Simulation summary

Cr₃O₅ [Cmcm] | r2SCAN+rVV10 | bulk elastic modulus 206 GPa
HgGeTeO₆ [P312] | r2SCAN+rVV10 | bulk elastic modulus 138 GPa
B₃AsP₂ [Cc] | DFT-r2SCAN | bulk elastic modulus 160 GPa
K₃BiO [Cm] | r2SCAN+rVV10 | bulk elastic modulus 16 GPa
CsBa₇Ir₁₂O₃₆(O₂) [P1] | DFT-r2SCAN | bulk elastic modulus 102 GPa
Ir₃CuAl₄ [Im3̄m] | DFT-r2SCAN | bulk elastic modulus 221 GPa
TaRh₆In₅ [P2/m] | DFT-r2SCAN | bulk elastic modulus 178 GPa
Mn7Ge4 [P63/mmc] | DFT-r2SCAN | bulk elastic modulus 71 GPa
Mn₃Co₂As₅ [R3̄m] | DFT-r2SCAN | bulk elastic modulus 107 GPa
Li₁₁Ga₄C₂₄ [P3̄m1] | DFT-r2SCAN | bulk elastic modulus 105 GPa
Ti₉N₁₀ [P4̄] | DFT-r2SCAN | bulk elastic modulus 259 GPa
K₂Ta₃Se₆ [P6̄2m] | DFT-r2SCAN | bulk elastic modulus 53 GPa